crystal	symmetry	system	theory	remark	electron band mass [m₀]	observed
LaLuTa2O8	C2	-3.6% biaxial strain in the (100) plane	DFT-LDA	-	1.25	-
InAlO3	R3c	-	DFT-LDA	-	0.30	-
anatase TiO2	-	-	vdW-DF2	-	0.62	electron mass = 1 m_e (anatase, smallest effective mass, slightly oxygen-deficient)
trigonal Mo2S3Se	No. 156	-3% equibiaxial strain in (0001)	PBE+D3(BJ)	-	0.46	-
orthorhombic K2Zn3P2I2	No. 46	-	GGA-PBE	-	0.25	-
Al2SeS	-	nanosheet	DFT-LDA	doubtful	0.52	-
cubic Ca2NiWO6	No. 225	-	GGA-PBE	doubtful	0.70	-
orthorhombic ZrTiO4	No. 65	+1% biaxial strain in (001), no Poisson relaxation	vdW-DF-C09	doubtful	0.90	-
HfTiSn2O8	I-42m	-	GGA-PBE	-	0.47	-
orthorhombic SiO2	No. 46	+1.5% biaxial strain in (001), no Poisson relaxation	r²SCAN	-	0.59	SiO2 (amorphous): electron mass = 0.5 m_e (film, tunnelling effective mass, thermally grown thin oxide, Fowler-Nordheim tunnelling)
MgCd2S3	P63mc	-1% biaxial strain in the (10-10) plane	DFT-LDA	-	0.15	-
inverse spinel Mg2SnO4	No. 74	under +4.5% shear between [010] and [001]	GGA-PBE	-	0.30	-
orthorhombic Mg2Zn2S3Se	No. 38	+2% equibiaxial strain in (100)	GLLB-SC	-	0.23	-
rhombohedral LiAgCl2	No. 166	-	GGA-PBEsol	-	0.37	-
spinel Sn3N4	No. 227	-	DFT-LDA	-	0.12	-
monoclinic B4P2AsSb	No. 8	-	GGA-PBE	doubtful	0.31	-